Calculated properties

With r2SCAN ΔSCF on r2SCAN+rVV10 geometries, we obtain for a Ta atom (in C8H24N4Ta; bonded to 4 N, and to N of the surface) of reacted Ta(NMe2)5 (split into C8H24N4Ta (on Al and N) and C2H6N (on Al)) on bare AlN(10-10) (coverage 0.59 per nm²) (remark: not checked against measurements; other products may be lower; less sure for a transition metal in a compound) an initial-state part of the Ta 4f7/2 shift (relative to Ta bonded to 5 N in gaseous Ta(NMe2)5) of 2.75 eV.